Computed values

formula & system & theory & remark & hop length [Å] & largest net host-atom displacement for the hop across the barrier [Å] & saddle-point energy of that single hop relative to its higher-energy endpoint (lower-precision settings) [eV] & single-jump Ea from the more stable side (coarser settings) [eV] \\
\hline
organosilicate glass (SiCOH) with CH2 as a quarter of its bridges (modelled as Si32C16O48H32) & one Xe atom, at one cell's bottleneck, in a ring of 11 Si, 3 C and 8 O atoms, centred 1.23 Å from the nearest atom of the undisturbed glass, closest contact Xe to H 2.44 Å & r2SCAN+rVV10 & the glass is a bond-switching model & 7.9 & 0.2 & 2.64 & 2.79 \\
amorphous SiO2 & one He atom, at one cell's bottleneck, in a ring of 7 Si and 7 O atoms, centred 2.12 Å from the nearest atom of the undisturbed glass, closest contact He to O 2.35 Å & r2SCAN+rVV10 & a learned potential made the glass & 3.8 & 0.1 & 0.20 & 0.23 \\
low-k organosilicate glass (SiCOH) with a 2:3 CH3:Si ratio (Si₂₇C₁₈O₄₅H₅₄ supercell) & one Xe atom, diffusion bottleneck in a single cell, its center 1.74 Å from the closest atom of the guest-free glass, closest contact d(Xe–H) = 2.88 Å & r2SCAN+rVV10 & the glass is a bond-switching model; the top is approximate, as no saddle converged & 3.1 & 1.9 & 0.01 & 0.39 \\
PSG with a 1:8 P:Si atomic ratio (modeled as Si₃₂P₄O₇₄) & one CO molecule, one amorphous cell, at its Si8O8 ring bottleneck, nearest atom 1.76 Å from the center in the gas-free matrix, minimum penetrant–matrix distance C–O 2.41 Å & r2SCAN+rVV10 & the glass is a bond-switching model & 5.1 & 0.5 & 0.98 & 1.09 \\